DFT results

At the optPBE-vdW level, Heusler MnRh2Sn shows a formation energy of -0.4 eV/atom.
According to vdW-DF-cx, orthorhombic CoPtSi2 in Pmn2_1 (remark: doubtful: it includes the strain energy of another functional's geometry) has a formation energy of -0.6 eV/atom.